DFT results

PBEsol on HSE06 geometries gives the Na–Na complex (Na_Zn–Na_Zn) in OZn (charge -1, spin 1/2, about Cs symmetry, nucleus: Zn with 4 O at 1.94 to 1.98 Å, 1.98 Å from the atom with the most spin, mean of 2 alike) (remark: another electronic state than HSE06's; the isotropic part lacks core polarization) an isotropic ⁶⁷Zn hyperfine coupling a of -12.9 MHz and an axial ⁶⁷Zn hyperfine coupling b (A∥ = a + 2b) of -1.95 MHz.